Computed values

Calculations on RbHg2 (space group Imma) (r2SCAN structure, axes a < b < c) with HSE06 yield a ballistic conductance per unit area across the (111) plane of 0.357 ×10¹⁵ S/m². With HSE06, we obtain for IrGa2 (space group Cmcm) (r2SCAN structure, axes a < c < b) a ballistic conductance per unit area across the (111) plane of 0.537 ×10¹⁵ S/m². With HSE06, we obtain for SrRh2Ge2 (space group I4/mmm, #139) (geometry optimized at the r²SCAN level) a ballistic conductance per unit area across the (001) plane of 0.405 ×10¹⁵ S/m², a ballistic conductance per unit area across the (100) plane of 0.295 ×10¹⁵ S/m², a ballistic conductance per unit area across the (110) plane of 0.293 ×10¹⁵ S/m², a ballistic conductance per unit area across the (101) plane of 0.325 ×10¹⁵ S/m² and a ballistic conductance per unit area across the (111) plane of 0.304 ×10¹⁵ S/m². With r2SCAN, we obtain for A15 Nb3Rh (geometry optimized at the r²SCAN level) a ballistic conductance per unit area across the (001) plane of 0.486 ×10¹⁵ S/m², a ballistic conductance per unit area across the (110) plane of 0.501 ×10¹⁵ S/m² and a ballistic conductance per unit area across the (111) plane of 0.525 ×10¹⁵ S/m². With r2SCAN, we obtain for LaAuIn (space group P-62m) (r2SCAN structure) a ballistic conductance per unit area across the (0001) plane of 0.370 ×10¹⁵ S/m², a ballistic conductance per unit area across the (10-10) plane of 0.194 ×10¹⁵ S/m², a ballistic conductance per unit area across the (11-20) plane of 0.194 ×10¹⁵ S/m² and a ballistic conductance per unit area across the (10-11) plane of 0.341 ×10¹⁵ S/m². With r2SCAN + SOC, we obtain for LaNiGa2 (space group Cmmm, #65) (crystal structure from r2SCAN, cell edges a, c, b in order of increasing length) a ballistic conductance per unit area across the (001) plane of 0.656 ×10¹⁵ S/m², a ballistic conductance per unit area across the (100) plane of 0.591 ×10¹⁵ S/m², a ballistic conductance per unit area across the (010) plane of 0.231 ×10¹⁵ S/m², a ballistic conductance per unit area across the (110) plane of 0.579 ×10¹⁵ S/m², a ballistic conductance per unit area across the (101) plane of 0.645 ×10¹⁵ S/m² and a ballistic conductance per unit area across the (011) plane of 0.642 ×10¹⁵ S/m². With PBEsol, we obtain for PdPb2 (space group I4/mcm, #140) (geometry optimized at the r²SCAN level) a ballistic conductance per unit area across the (001) plane of 0.572 ×10¹⁵ S/m², a ballistic conductance per unit area across the (100) plane of 0.628 ×10¹⁵ S/m², a ballistic conductance per unit area across the (110) plane of 0.620 ×10¹⁵ S/m², a ballistic conductance per unit area across the (101) plane of 0.604 ×10¹⁵ S/m² and a ballistic conductance per unit area across the (111) plane of 0.604 ×10¹⁵ S/m². With PBEsol, we obtain for LuPtSi (space group Pnma) (r2SCAN structure, axes b < a < c) a ballistic conductance per unit area across the (001) plane of 0.355 ×10¹⁵ S/m², a ballistic conductance per unit area across the (100) plane of 0.392 ×10¹⁵ S/m², a ballistic conductance per unit area across the (010) plane of 0.602 ×10¹⁵ S/m², a ballistic conductance per unit area across the (110) plane of 0.544 ×10¹⁵ S/m², a ballistic conductance per unit area across the (101) plane of 0.374 ×10¹⁵ S/m² and a ballistic conductance per unit area across the (011) plane of 0.560 ×10¹⁵ S/m². Calculations on LiRhAl2 (space group Fm-3m, #225) with r2SCAN + SOC (remark: not checked against measurements) yield a ballistic conductance per unit area across the (001) plane of 0.891 ×10¹⁵ S/m², a ballistic conductance per unit area across the (110) plane of 0.880 ×10¹⁵ S/m², a ballistic conductance per unit area across the (111) plane of 0.894 ×10¹⁵ S/m² and an orientation-averaged ballistic conductance per unit area of 0.890 ×10¹⁵ S/m². Calculations on SrPdCd2 (space group Cmcm, #63) (crystal structure from r2SCAN, cell edges a, c, b in order of increasing length) with HSE06 yield a ballistic conductance per unit area across the (111) plane of 0.526 ×10¹⁵ S/m². Calculations on AlB2-type ScB2 with TASK (remark: not checked against measurements) yield a ballistic conductance per unit area across the (0001) plane of 0.612 ×10¹⁵ S/m², a ballistic conductance per unit area across the (10-10) plane of 0.715 ×10¹⁵ S/m², a ballistic conductance per unit area across the (11-20) plane of 0.710 ×10¹⁵ S/m², a ballistic conductance per unit area across the (10-11) plane of 0.681 ×10¹⁵ S/m² and an orientation-averaged ballistic conductance per unit area of 0.683 ×10¹⁵ S/m². With r2SCAN, we obtain for BaMgSi (space group P4/nmm) (r2SCAN structure) (remark: its Fermi surface is small, so slight doping could change this greatly) a ballistic conductance per unit area across the (001) plane of 0.0346 ×10¹⁵ S/m², a ballistic conductance per unit area across the (100) plane of 0.0571 ×10¹⁵ S/m², a ballistic conductance per unit area across the (110) plane of 0.0544 ×10¹⁵ S/m², a ballistic conductance per unit area across the (101) plane of 0.0515 ×10¹⁵ S/m² and a ballistic conductance per unit area across the (111) plane of 0.0525 ×10¹⁵ S/m².